At the r2SCAN with spin-orbit coupling level, PbTaS2 [P-6m2] shows a r2SCAN average energy separation of spin-split bands at the Fermi level of 125 meV.
At the r2SCAN with spin-orbit coupling level, tetragonal LuPtSi [No. 109] shows a r2SCAN average energy separation of spin-split bands at the Fermi level of 171 meV.
According to r2SCAN with spin-orbit coupling, orthorhombic Sr₂GaSn [No. 38] has a r2SCAN average energy separation of spin-split bands at the Fermi level of 13 meV.